DFT results

Ca2ZrTiO6 [P4mm] / SevenNet-0 (machine-learned potential) (remark: doubtful: it relaxed to a cell whose proportions differ from the given one's by over 8%) / energy difference ΔE with respect to the P4/mmm phase: -70.15 meV atom⁻¹
In4PAsSb2 [Ama2] / DFT-PBE / calculated bandgap energy: 0.00 eV
PtNi4 [R-3m], +1% (0001) biaxial strain / DFT-PBE / electronic density of states near the Fermi level (within about 0.2 eV): 1.674 states/eV per atom / spin polarisation of the electronic states near the Fermi level: -78.13 % / maximum site-projected spin moment: 0.734 μB / ⟨σ_∥⟩ (tension positive): 3.950 GPa
Mg14SnSb [Amm2], +2.4% (001) biaxial strain / DFT-PBEsol / d_max from Sn to its first coordination shell: 3.480 Å / strain perpendicular to the (001) plane: -2.126 %
aluminum tantalate [Cmc21], +0.75% (001) biaxial strain / vdW-DF-C09 / calculated bandgap energy: 3.09 eV
InAl4As4Sb [Imm2] / DFT (LDA) / d_max from Al to its first coordination shell: 2.610 Å
Li6S2ClI [P4/mmm] / DFT (r2SCAN) (remark: doubtful) / electron effective mass: 0.40 m0
HfMnPb2Si2 [C2/m] / DFT-PBE / calculated bandgap energy: 0.00 eV
WMoPt3Al7 [P312], -1.5% (11-20) biaxial strain / DFT-PBE / V/N: 15.1 Å³/atom
Ni2GeSi [Pmn21], +2% strain applied along the [010] axis / DFT-PBEsol / electronic density of states near the Fermi level (within about 0.2 eV): 0.303 states/eV per atom / total energy per atom referenced to zero strain: 2.306 meV atom⁻¹ / σ_uniaxial (tensile > 0): 2.595 GPa
HfCoSi [F-43m] / PET-OMat-S (machine-learned potential) / bulk elastic modulus: 144 GPa
CaYScTe2Se2 [P2/m] / DFT-PBEsol / hole effective mass (harmonic mean over directions): 0.264 m0